Calculated properties

At the rSCAN level, a neutral Sb-on-Ru antisite (Sb_{Ru}) in marcasite-type ruthenium diantimonide (under -2.4% of biaxial strain in the (001) plane, 24-atom cell, Sb-rich) (remark: doubtful: it includes the strain energy of another functional's geometry) shows a defect formation energy of 2.8 eV.
At the DFT (LDA) level, vanadium-site Ga (Ga_{V}) in VTiS4 in P-3m1, #164 (under -2.4% of biaxial strain in the (0001) plane, 1 in 4) (remark: doubtful) shows a net spin moment of the cell of 0.540 μB.
At the MACE-MPA-0 (machine-learned potential) level, In substituting for Sn in Ti2CSn MAX phase in P63/mmc (under +1.6% of biaxial strain in the (0001) plane (on the ordered crystal's own axes), 1 in 8) shows a substitution energy of 0.3 eV.
According to DFT-PBEsol, a (001)-oriented Al4Co3 surface in C2/m, #12 (13.5 Å film) has a density of states within about 0.2 eV of the Fermi level of 0.980 states/eV per atom.